First-principles data

Cr on Si's site in β-Si3N4 (space group P63/m) (charge 0, spin 1, about Cs symmetry, nucleus: Cr with 4 N at 1.79 to 1.84 Å, part of the defect and with the most spin) was studied in PBEsol on HSE06 geometries (remark: not checked against measurements), where its CQ(⁵³Cr) equals 7.92 MHz.

Within PBEsol on HSE06 geometries, the Cr_Hf defect in monoclinic hafnium(IV) oxide (space group P2₁/c) (charge -2, spin 2, about C1 symmetry, nucleus: Cr with 4 O at 1.98 to 2.13 Å, part of the defect and with the most spin) (remark: not checked against measurements) is found to have a CQ(⁵³Cr) of -9.13 MHz.